Calculated properties

Si occupying an interstitial site under the N-terminated (10-11) surface of epsilon-TaN, 1.2 silicon atoms per nm², in the most stable of the sites lying 2.15 to 4.3 Å under the surface by rev-vdW-DF2 (remark: a host atom moved far off its site; metastable, as a structure with a displaced host atom lies over 1 eV lower) → h_Si above the clean-surface top atomic plane -4.19 Å, minimum Si–N interatomic distance 1.72 Å, minimum Si–Ta interatomic distance 2.31 Å, Bader charge on Si 0.48 e